DFT results

TlRb$_5$C$_2$O$_6$F$_2$ (space group Pm)
functional: DFT (r2SCAN)
remark: doubtful: the cell and its end members may not have kept one structure
energy of mixing from Tl3CO3F and Rb3CO3F in the P63/m structure: -7.885 meV/atom

Rb2TlCO3F (space group P21/m)
functional: SG4
remark: doubtful: the cell and its end members may not have kept one structure
energy of mixing from Tl3CO3F and Rb3CO3F in the P63/m structure: -16.38 meV/atom